DFT results

formula	functional	remark	result
a-O₀.₆₂₅Al₀.₂₅Hf₀.₁₂₅	r2SCAN+rVV10	a learned potential made the glass	harmonic heat capacity (100 K) 0.149 J/(g K); harmonic heat capacity (150 K) 0.242 J/(g K); harmonic heat capacity (200 K) 0.323 J/(g K); harmonic heat capacity (250 K) 0.388 J/(g K); harmonic heat capacity (300 K) 0.438 J/(g K); harmonic heat capacity (400 K) 0.505 J/(g K)
a-Ge₄₇S₂₉Te₂₄	r2SCAN+rVV10	a learned potential made the glass	harmonic heat capacity (100 K) 0.223 J/(g K); harmonic heat capacity (150 K) 0.270 J/(g K); harmonic heat capacity (200 K) 0.294 J/(g K); harmonic heat capacity (250 K) 0.308 J/(g K); harmonic heat capacity (300 K) 0.316 J/(g K); harmonic heat capacity (400 K) 0.325 J/(g K)
a-HfScAlOxNy (Hf:Sc:Al = 64:28:8, O:N = 78:22)	r2SCAN+rVV10	a learned potential made the glass	harmonic heat capacity (100 K) 0.128 J/(g K); harmonic heat capacity (150 K) 0.196 J/(g K); harmonic heat capacity (200 K) 0.249 J/(g K); harmonic heat capacity (250 K) 0.290 J/(g K); harmonic heat capacity (300 K) 0.319 J/(g K); harmonic heat capacity (400 K) 0.357 J/(g K)
amorphous Si74Al26 oxynitride with 8% N	r2SCAN+rVV10	a learned potential made the glass	harmonic heat capacity (100 K) 0.254 J/(g K); harmonic heat capacity (150 K) 0.410 J/(g K); harmonic heat capacity (200 K) 0.542 J/(g K); harmonic heat capacity (250 K) 0.652 J/(g K); harmonic heat capacity (300 K) 0.745 J/(g K); harmonic heat capacity (400 K) 0.885 J/(g K)
a-As₅Ge₁₀Se₄₅Te₄₀	r2SCAN+rVV10	a learned potential made the glass	harmonic heat capacity (100 K) 0.194 J/(g K); harmonic heat capacity (150 K) 0.222 J/(g K); harmonic heat capacity (200 K) 0.235 J/(g K); harmonic heat capacity (250 K) 0.242 J/(g K); harmonic heat capacity (300 K) 0.246 J/(g K); harmonic heat capacity (400 K) 0.250 J/(g K)
a-Sn₀.₂₉In₀.₂₈Zn₀.₂₅Ga₀.₁₈O₁.₅₂	r2SCAN+rVV10	a learned potential made the glass	harmonic heat capacity (100 K) 0.179 J/(g K); harmonic heat capacity (150 K) 0.262 J/(g K); harmonic heat capacity (200 K) 0.325 J/(g K); harmonic heat capacity (250 K) 0.372 J/(g K); harmonic heat capacity (300 K) 0.406 J/(g K); harmonic heat capacity (400 K) 0.449 J/(g K)
a-Si₀.₅₄La₀.₄Ti₀.₀₆O₁.₈	r2SCAN+rVV10	a learned potential made the glass	harmonic heat capacity (500 K) 0.576 J/(g K); harmonic heat capacity (600 K) 0.603 J/(g K)
a-Ge₂₉S₅₃Sb₁₈	r2SCAN+rVV10	a learned potential made the glass	harmonic heat capacity (100 K) 0.244 J/(g K); harmonic heat capacity (150 K) 0.309 J/(g K); harmonic heat capacity (200 K) 0.346 J/(g K); harmonic heat capacity (250 K) 0.367 J/(g K); harmonic heat capacity (300 K) 0.381 J/(g K); harmonic heat capacity (400 K) 0.395 J/(g K)
amorphous Cu72Nb28	r2SCAN meta-GGA	a learned potential made the glass; the alloy has partly unmixed	harmonic heat capacity (500 K) 0.340 J/(g K); harmonic heat capacity (600 K) 0.343 J/(g K)
a-Ge₁₈Te₈₂	r2SCAN+rVV10	a learned potential made the glass	harmonic heat capacity (100 K) 0.174 J/(g K); harmonic heat capacity (150 K) 0.192 J/(g K); harmonic heat capacity (200 K) 0.200 J/(g K); harmonic heat capacity (250 K) 0.204 J/(g K); harmonic heat capacity (300 K) 0.206 J/(g K); harmonic heat capacity (400 K) 0.209 J/(g K)
a-Hf₀.₅₇Zr₀.₂₃Ta₀.₁₅Si₀.₀₅O₂.₀₇₅	r2SCAN+rVV10	a learned potential made the glass	harmonic heat capacity (500 K) 0.367 J/(g K); harmonic heat capacity (600 K) 0.380 J/(g K)
amorphous Al56Zr26Hf18 oxynitride with 50% N	r2SCAN+rVV10	a learned potential made the glass	harmonic heat capacity (500 K) 0.555 J/(g K); harmonic heat capacity (600 K) 0.580 J/(g K)